Within GFN1-xTB (tight binding), monoclinic GeSi₁₃ (Cm, monoclinic) (+0.8% uniaxial strain along [010]) is found to have an electron effective mass of 0.34 m_e.
Within GGA-PBEsol, monoclinic ordered Sc₂Te₀.₅Se₂.₅ (C2, monoclinic) (+2.4% uniaxial strain along [100]) (remark: doubtful) is found to have an electron effective mass of 1.20 m_e.
Within GGA-PBEsol, monoclinic ordered ZnHf₀.₅Zr₀.₅N₂ (P2/m, monoclinic) (remark: doubtful) is found to have an electron effective mass of 0.57 m_e.
monoclinic CaGe₂O₅ (+5.4% shear strain between [100] and [010]) was studied in r²SCAN, where its electron effective mass equals 0.35 m_e.
Within GGA-PBEsol, orthorhombic ordered In₀.₈Al₀.₂P₀.₆Sb₀.₄ (Imm2, orthorhombic) (at 8 GPa) is found to have an electron effective mass of 0.12 m_e.
Sb2SSe2 (P-3m1) was studied in r2SCAN+D3(BJ) (remark: doubtful: the gap is so narrow that the bands may be inverted), where its electron effective mass equals 0.13 m_e.
hexagonal NaCaLuH₆ (P6̄, hexagonal) (+1.6% biaxial strain in the (11-20) plane) was studied in BEEF-vdW, where its electron effective mass equals 1.11 m_e.
monoclinic Sr₅N₂Se₂ (C2/m, monoclinic) (at 8 GPa) was studied in MGGAC (remark: doubtful), where its electron effective mass equals 0.51 m_e.
Within DFT-LDA, monoclinic C₇H₅P (Pc, monoclinic) (on the lattice of C7H5As) is found to have an electron effective mass of 2.87 m_e.
tetragonal ordered Sc₀.₂₅In₀.₅Al₀.₂₅N (P4/mmm, tetragonal) was studied in AK13, where its electron effective mass equals 0.17 m_e.
rhombohedral C₄Cl₃CoO₄Si (R3, rhombohedral) was studied in HSE06+D3 (remark: doubtful), where its electron effective mass equals 7.67 m_e.
Within r²SCAN, C5FeS5 (C2/c) (at 2 GPa) (remark: doubtful) is found to have an electron effective mass of 3.75 m_e.
As4SO7 (P-1) (at 6 GPa) was studied in SOGGA, where its electron effective mass equals 1.60 m_e.
monoclinic CCl₃F₃Sn (C2/m, monoclinic) was studied in r2SCAN+D3(BJ) (remark: doubtful), where its electron effective mass equals 2.42 m_e.
cubic TaIrCuIn (F4̄3m, cubic) was studied in SCAN, where its electron effective mass equals 1.18 m_e.
Within HSE06+D3(BJ), CH8N4O4S (P-1) (remark: doubtful) is found to have an electron effective mass of 6.04 m_e.